| Formula | Space group | Case | Method | Remark | Result |
|---|---|---|---|---|---|
| Cd3In2GeO8 | Cm | - | HSE06 hybrid DFT | - | computed widest gap near the Fermi level 1.805 eV; computed gap between filled and empty levels 1.805 eV |
| MgAl2Se4 | P-42m | As_Se, 1 of 16 replaced | r2SCAN meta-GGA | doubtful | computed widest gap near the Fermi level 1.181 eV |
| PbZnTe2 | - | V_Te[0] (next to 3 Pb) in a sheet, 36 atoms/cell | optPBE-vdW | - | computed widest gap near the Fermi level 0.517 eV; computed gap between filled and empty levels 0.517 eV |
| ScIn3Ga4N8 | Pm | - | DFT-LDA | - | computed widest gap near the Fermi level 0.826 eV; computed gap between filled and empty levels 0.826 eV |